Calculated properties

| Formula | Symmetry | Case | Theory | Remark | Result |
|---|---|---|---|---|---|
| Ru2Al3 | I4/mmm | Si on Al's site, the 4e Al site | r²SCAN | - | relaxation volume in a 245-site supercell -2.2 Å3; separation between the defect atom and its nearest Ru neighbour 2.44 Å; Q_Bader(Si), defect atom 0.10 e |
| zircon-type hafnium orthosilicate | - | Zn substituting for Hf, lowest formation energy configuration for each q | r²SCAN | not checked against measurements | relaxation volume in charge state 0 2.1 Å3; strain derivative of the formation energy in charge state 0 under tensile biaxial strain in the (001) plane 45 meV/%; dE_f/dε for uniaxial stress ∥ [100] (ε > 0 in tension, q = 0, min. over orientations) -13 meV/%; maximum ∂E_form/∂ε over orientations, uniaxial tension along [100] with lateral relaxation, charge state 0 56 meV/% |
| bixbyite In2O3 | Ia-3 | vacancy of O next to a vacancy of O, in its lowest form at each charge | HSE | not checked against measurements | relaxation volume of the defect with charge +2, electron chemical potential at the VBM 2.7 Å3; defect relaxation volume in charge state +2 at E_F = E_CBM 14.5 Å3; minimum dE_f/dε over defect orientations for biaxial tensile strain in the (001) plane, q = +2, E_F at the VBM -44 meV/%; upper bound over defect orientations of the formation energy change per unit tensile biaxial strain in the (001) plane, charge +2, Fermi level at VBM -19 meV/%; minimum ∂E_form/∂ε over orientations, uniaxial tension along [110] with lateral relaxation, charge state +2, Fermi level at E_v -52 meV/%; strain coefficient of the formation energy (tension positive) for uniaxial loading along [110] with free lateral relaxation, most positive over orientations, charge +2, Fermi level at E_V 22 meV/% |
| Al4Ca | I4/mmm, tetragonal | Ca self-interstitial, two Ca atoms sharing one Ca site, pair axis roughly ∥ ⟨001⟩ | r²SCAN | - | relaxation volume in a 125-site supercell 33.7 Å3 |
| ZrSi2 (zirconium disilicide) | Cmcm, orthorhombic | interstitial H diffusion, at the energy maximum along the (010) in-plane migration path, 2 Si and 1 Zr around H | r²SCAN | rough, from a coarse k-mesh | trace of the relaxation volume tensor 3.5 Å3 |
| rutile stannic oxide | - | interstitial Cu atom, in the energetically most favorable arrangement on its migration route | r²SCAN | not checked against measurements | relaxation volume of the defect with charge +1, electron chemical potential at the VBM 9.9 Å3; defect relaxation volume in charge state +1 at E_F = E_CBM 18.4 Å3 |
| sinoite (disilicon dinitride oxide) | - | Zn substituting for Si, lowest formation energy configuration for each q | HSEsol | not checked against measurements | relaxation volume of the defect with charge -2, electron chemical potential at the VBM 14.4 Å3; defect relaxation volume in charge state -2 at E_F = E_CBM -4.5 Å3; sensitivity of the defect formation energy to biaxial tensile strain in the (001) plane, charge state -2, electron chemical potential at the VBM -224 meV/%; dE_f/dε (uniaxial stress ∥ [100], tensile ε > 0, q = -2, E_F = E_VBM) -123 meV/% |
| TaSi2 (tantalum disilicide) | P6_222, hexagonal | C substituting for Si | r²SCAN | - | relaxation volume in a 243-site supercell -6.7 Å3; separation between the defect atom and its nearest Ta neighbour 2.41 Å; distance of the C defect atom from the centre of its site 0.13 Å; Q_Bader(C), defect atom -1.21 e |